Computed values

At the r2SCAN level, an In atom (with a share of the trapped electrons; neighbours O at 2.12, 2.17, 2.20 and 2.57 Å; nearest metal Ga at 2.95 Å; 1.68 Å from the defect) at an O vacancy (charge 0; the missing O was bonded to 1 In, 1 Ga and 1 Zn; nearest metals In at 1.7 Å, Ga at 1.7 Å, Zn at 2.4 Å, Ga at 3.0 Å and Zn at 3.7 Å) in low-density a-InGaZnO4 model with ρ = 4.75 g·cm⁻³ (remark: a learned potential made the glass) shows a change in atomic-sphere s occupancy Δns (same atom, with the defect minus without) of 0.11.